DFT results

crystal; space group; system; theory; frequency below which heat is carried in 100 nm grains (50%) [cm-1]; frequency below which heat is carried in 100 nm grains (90%) [cm-1]
As2 O9 V3; No. 100; T/K = 600; r²SCAN+U+rVV10; 72; 374
pyrite-type magnesium fluoride; -; T/K = 600; r²SCAN; 154; 378
DySI; Pmmn; at 600 K; r²SCAN+rVV10; 62; 246
Mg3NF3; Pm-3m; at 300 K; r²SCAN; 182; 331
Ag3 Ca2 O6 Ta1; No. 12; T/K = 600; r²SCAN; 100; 242
Ca1 O4 Rh2; No. 227; T/K = 300; r²SCAN; 108; 248
Se4 Sn1 Te1; No. 12; T/K = 300; r²SCAN+rVV10; 45; 120
Cr2 Mn1 O6 Sn1; No. 146; T/K = 600; r²SCAN+U; 92; 227